Calculated properties

r²SCAN+rVV10 predicts that the band of the Si-Cl stretch of Cl bonded to Si (the lower in wavenumber of 2 such; 2 modes per cell) at the reacting site after the step SiH2Cl2(g) → SiH2Cl* + Cl* (at the two atoms of one dimer (bare Si and bare C)) on Si(001)-(2×1) surface terminated with hydrogen except at the reaction site (cell covering 2.4 square nanometres) (remark: the product may have lower forms; less sure, as it couples to atoms that were held) has a harmonic wavenumber of the lowest mode in the band of 512 1/cm and a highest harmonic frequency in the band of 538 1/cm.